When Rh2Au4In7Sn [Pm] is calculated with r²SCAN, the average distance from the Au site to its 8 nearest neighbors is 2.861 Å.